DFT results

compound	system	functional	remark	thermodynamically stable charge state with EF at the valence band maximum of amorphous InGa₃Zn₂O₈ [e]	q(EF = E_CBM), a-InGa₃Zn₂O₈ [e]
interstitial O near the a-HfO₂/a-InGa₃Zn₂O₈ interface	0.4 Å into the amorphous InGa3Zn2O8 from interface 2, bonded to 1 Ga + 1 Hf + 1 O at charge 0, bonded to 1 Ga + 2 Hf + 1 Zn at charge -2	hybrid DFT (HSE06)	one site in one model; shallow levels aren't counted	0.00	-2